Calculated properties

trigonal Zn3STe2 [P3m1]
functional: GGA-PBEsol
elastic constant C13: 33.45 GPa
elastic constant C33: 106.7 GPa
elastic constant C44: 22.50 GPa
Poisson's ratio (Hill average): 0.300
longitudinal speed of sound in a polycrystal: 4.106 km/s
transverse speed of sound in a polycrystal: 2.193 km/s

chalcopyrite zinc silicon nitride
functional: GGA-PBEsol
elastic constant C13: 169.1 GPa
elastic constant C33: 304.1 GPa
elastic constant C44: 171.4 GPa
Poisson's ratio (Hill average): 0.262
longitudinal speed of sound in a polycrystal: 8.688 km/s
transverse speed of sound in a polycrystal: 4.934 km/s

tetragonal PtTiCuAl [P4_2/mmc]
functional: GGA-PBEsol
elastic constant C13: 164.4 GPa
elastic constant C33: 175.2 GPa
elastic constant C44: 113.3 GPa
largest spin moment on one atom: 0.475 μB
Poisson's ratio (Hill average): 0.363
longitudinal speed of sound in a polycrystal: 4.954 km/s

BaTiP2 [R-3m]
functional: GGA-PBEsol
elastic constant C13: 59.67 GPa
elastic constant C33: 151.5 GPa
elastic constant C44: 60.13 GPa
Poisson's ratio (Hill average): 0.276
longitudinal speed of sound in a polycrystal: 5.245 km/s
transverse speed of sound in a polycrystal: 2.915 km/s

ZrIr2Pt [P4/mmm]
functional: HSE06 hybrid DFT
elastic constant C13: 202.4 GPa
elastic constant C33: 461.3 GPa
elastic constant C44: 215.6 GPa
Poisson's ratio (Hill average): 0.241
longitudinal speed of sound in a polycrystal: 5.402 km/s
transverse speed of sound in a polycrystal: 3.154 km/s

trigonal EuLaPd2Sb2 [P-3m1]
functional: r2SCAN meta-GGA
elastic constant C13: 38.40 GPa
elastic constant C33: 81.31 GPa
elastic constant C44: 31.82 GPa
largest spin moment on one atom: 6.821 μB
Poisson's ratio (Hill average): 0.327
longitudinal speed of sound in a polycrystal: 3.713 km/s

rhombohedral Ag2CdGeCl6 [R3]
functional: GGA-PBEsol
elastic constant C13: 41.82 GPa
elastic constant C33: 53.86 GPa
elastic constant C44: 9.97 GPa
Poisson's ratio (Hill average): 0.411
longitudinal speed of sound in a polycrystal: 3.734 km/s
transverse speed of sound in a polycrystal: 1.453 km/s

trigonal RbCu3SSe [P3m1]
functional: HSE06 hybrid DFT
elastic constant C13: 9.74 GPa
elastic constant C33: 15.96 GPa
elastic constant C44: 10.06 GPa
Poisson's ratio (Hill average): 0.267
longitudinal speed of sound in a polycrystal: 2.514 km/s
transverse speed of sound in a polycrystal: 1.417 km/s

tetragonal CaMgBiH [P4/nmm]
functional: HSE06 hybrid DFT
elastic constant C13: 22.75 GPa
elastic constant C33: 57.85 GPa
elastic constant C44: 24.21 GPa
Poisson's ratio (Hill average): 0.242
longitudinal speed of sound in a polycrystal: 3.699 km/s
transverse speed of sound in a polycrystal: 2.159 km/s

body-centered tetragonal indium metal
functional: GGA-PBEsol
elastic constant C13: 40.77 GPa
elastic constant C33: 50.65 GPa
elastic constant C44: 6.72 GPa
Poisson's ratio (Hill average): 0.418
longitudinal speed of sound in a polycrystal: 2.725 km/s
transverse speed of sound in a polycrystal: 1.022 km/s
experiment: C13 41.51 GPa (bct, single crystal, 300 K), C33 44.6 GPa (tetragonal, In type), C44 6.55 GPa (single crystal, 293 K), Poisson's ratio 0.45 (298 K), longitudinal speed of sound 2.6 km/s (solid, probably near melting point), transverse speed of sound 710 m/s (A6 (tetragonal))

tetragonal YZn2Ge [P4/mmm]
functional: GGA-PBEsol
elastic constant C13: 43.68 GPa
elastic constant C33: 125.3 GPa
elastic constant C44: 55.07 GPa
Poisson's ratio (Hill average): 0.228
longitudinal speed of sound in a polycrystal: 4.764 km/s
transverse speed of sound in a polycrystal: 2.827 km/s

trigonal Hf2SnS5Se [P3m1]
functional: rVV10
elastic constant C13: 12.43 GPa
elastic constant C33: 39.26 GPa
elastic constant C44: 9.70 GPa
Poisson's ratio (Hill average): 0.246